Simulation summary

| Crystal | Symmetry | Case | Theory | Remark | Result | expt. |
|---|---|---|---|---|---|---|
| NpCu4Al8 | I4/mmm, #139 | +1.5% biaxial strain in the (001) plane | PBEsol | - | strain energy per atom 5.113 meV atom⁻¹; average in-plane stress (tensile positive) 3.533 GPa | - |
| FeMo | Pm-3m, #221 | - | r2SCAN | without LO-TO splitting | highest-frequency Γ mode without LO–TO splitting 200 cm⁻¹ | - |
| FeCo2Ni5 | Cmmm, #65 | - | BEEF-vdW | doubtful: it includes the strain energy of another functional's geometry | heat of formation 0.01 eV atom⁻¹ | - |
| TiPtO4 | Imm2, #44 | - | SevenNet-l3i5 (machine-learned potential) | - | arithmetic mean of the Voigt and Reuss shear moduli 72.83 GPa; aggregate Young's modulus Y (VRH) 196.3 GPa; maximum phonon frequency at Γ (simulation cell) 747.1 cm⁻¹; total energy with respect to the P2/m-ordered phase 16.69 meV atom⁻¹; Hill-averaged Poisson ratio 0.348; polycrystalline longitudinal sound velocity 6.400 km/s | - |
| BaCoO2 | Cmme, #67 | - | TM | doubtful: the run may have ended in a false, metastable or unconverged electronic or spin state | calculated band gap 0.00 eV | - |
| C6Br6 | P21/c, #14 | on the lattice of C6Cl6 | DD-PBE0 | - | calculated direct gap Eg,dir 4.189 eV | - |
| NaTlIn2Cl4 | P2/m, #10 | - | PBEsol | - | average ε∞ 4.798; static refractive index n(0) averaged over directions 2.190 | - |
| ordered RhIn0.25Al0.75 | P4/mmm, #123 | -3% biaxial strain in the (001) plane | PET-OMAD-S (machine-learned potential) | - | volume per atom 13.8 Å3/atom | - |
| Rh2RuAl4 | R3m, #160 | +1% biaxial strain in the (0001) plane | r2SCAN | - | perpendicular strain ε⊥ along the (0001) normal -0.455 % | - |
| V5CoGe2 | P-4m2, #115 | - | PBEsol | - | electronic DOS in a window of about ±0.2 eV centered on the Fermi energy 0.795 states/eV per atom | - |
| La2SiO5 | C2/c, #15 | +3% biaxial strain in the (001) plane, other dimensions held | HSE12s | - | calculated band gap 5.71 eV | La2SiO5 (P21/c): optical gap = 4.94 eV (undoped, indirect-allowed Tauc plot, diffuse reflectance) |
| RhSn2 | I4/mcm, #140 | +2% biaxial strain in the (001) plane | PBEsol | doubtful | strain energy per atom 10.27 meV atom⁻¹ | - |
| ZnNbVO6 | Cm, #8 | - | PBEsol | - | heat of formation -2.29 eV atom⁻¹ | - |
| NbSbTe | P4/nmm, #129 | - | HSE06 | - | calculated band gap 0.00 eV | - |
| KVSe2 | P63/mmc, #194 | - | r2SCAN | - | calculated band gap 0.35 eV | - |
| RbHg2InTe4 | I222 | - | vdW-DF-cx | doubtful | direction-averaged hole mass mh (harmonic mean) 1.200 m_0 | - |